Calculated properties

At the r²SCAN+rVV10 level, ordered AgGaSe0.5S1.5 (C2, No. 5) shows a net spin moment of 0.00 μ_B/atom.